Formula & Case & Theory & Remark & Core-level In 3d binding-energy shift (relative to its element's mean in the defect-free film) [eV] \\
\hline
low-density a-InGaZnO4 (ρ = 5.53 g/cm³) & In atom (neighbours O at 2.09, 2.16, 2.16, 2.18, 2.18 and 2.52 Å; nearest metal Ga at 3.06 Å), quenched sample no. 6, free of defects & r2SCAN ΔSCF & not checked against measurements; a learned potential made the glass & -0.03 \\